At the revTPSS level, a two-dimensional crystal of MoW3S7Te (ε_biax = -2.4% in plane) (remark: doubtful) shows an E_vac − E_VBM of 5.17 eV. At the PBEsol level, a two-dimensional crystal of BiSbSeTe2 (ε_biax = +2% in plane) (remark: doubtful) shows an E_vac − E_VBM of 5.28 eV. According to PBE, a two-dimensional crystal of PbCl2 has an E_vac − E_VBM of 7.46 eV. At the HSE06 level, a two-dimensional crystal of WZnO4 (ε_biax = -1% in plane) shows an E_vac − E_VBM of 8.82 eV. At the PBE level, a two-dimensional crystal of PbO (ε_biax = +1% in plane) shows an E_vac − E_VBM of 4.05 eV. According to r²SCAN, a two-dimensional crystal of Bi3AsSe6 (remark: doubtful) has an E_vac − E_VBM of 6.06 eV. At the r²SCAN level, a sheet of BaBi2Te4 shows an E_vac − E_VBM of 5.97 eV. At the HSE06 level, a two-dimensional crystal of InB2N3 (+1.5% in-plane uniaxial strain perpendicular to the shortest lattice vector) shows an E_vac − E_VBM of 5.93 eV. At the r2SCAN+SOC level, a sheet of GaSe shows an E_vac − E_VBM of 6.02 eV. At the WC level, a two-dimensional crystal of BiSbTe3 (remark: doubtful) shows an E_vac − E_VBM of 5.13 eV. According to LDA, a sheet of WMoO6 (remark: doubtful) has an E_vac − E_VBM of 9.14 eV. According to PBEsol, a sheet of ScSbSeTe2 (remark: doubtful) has an E_vac − E_VBM of 5.68 eV. At the HSE06 level, a two-dimensional crystal of MoSSe (remark: doubtful) shows an E_vac − E_VBM of 5.84 eV. According to rSCAN, a two-dimensional crystal of SnGeO4 (ε = +1.6% along the shortest lattice translation, zero transverse strain) has an E_vac − E_VBM of 8.82 eV. At the r2SCAN+D3(BJ) level, a sheet of SnCdSe2 (+1.5% uniaxial strain along a shortest lattice vector) (remark: doubtful) shows an E_vac − E_VBM of 5.67 eV. At the PBE level, a two-dimensional crystal of As2STe2 (remark: doubtful) shows an E_vac − E_VBM of 5.73 eV. At the HSEsol level, a two-dimensional crystal of HfSe2 shows an E_vac − E_VBM of 6.15 eV. At the PBE+D3(BJ) level, a two-dimensional crystal of GaIn3Te4 (ε_biax = +3% in plane) shows an E_vac − E_VBM of 5.30 eV. According to r²SCAN, a sheet of WMoS4 (+0.75% biaxial strain in its plane) has an E_vac − E_VBM of 5.99 eV. According to PBEsol, a two-dimensional crystal of MoSTe (remark: doubtful) has an E_vac − E_VBM of 4.40 eV. At the vdW-DF level, a two-dimensional crystal of AuBr shows an E_vac − E_VBM of 6.29 eV. According to PBE, a two-dimensional crystal of ReMoV2SeS7 (remark: doubtful) has an E_vac − E_VBM of 5.48 eV. According to PBE+D3(BJ), a sheet of Ga4N3Cl3 (remark: doubtful) has an E_vac − E_VBM of 6.54 eV. At the HSE06 level, a two-dimensional crystal of TiZrHf2N4Br4 (remark: doubtful) shows an E_vac − E_VBM of 7.09 eV.